Task: estimate the r2SCAN on r2SCAN+rVV10 geometries result for a surface O atom (bonded to 3 Hf, and to Mo of the adsorbate; 1.3 Å below the adsorbate-free surface's top heavy atom) beside intact adsorbed MoO2Cl2 on hydroxylated m-HfO2(-111) surface with terminal OH, bridging OH and H2O coverages of 2.3, 2.3 and 2.3 nm⁻² (coverage 0.76 × 10¹⁴ cm⁻²) (remark: a bond of the surface opens).
Answer: ground-state Bader charge of O -1.27 e and atoms-in-molecules (AIM) charge on O with the core vacancy present and its charge counted -0.81 e

Q: What does r2SCAN+rVV10//rev-vdW-DF2 give for surface-bound SiBr3CH3 on silicon-terminated Mo5Si3(110) (remark: the same calculation in rev-vdW-DF2 missed its lab check; an adsorbed state has a lower form, perhaps behind a barrier)?
A: The ΔE_ads (negative for stable adsorption) is -0.52 eV and the energy of formation from CH4(g), SiH4(g), HBr(g) and H2(g) is -2.87 eV.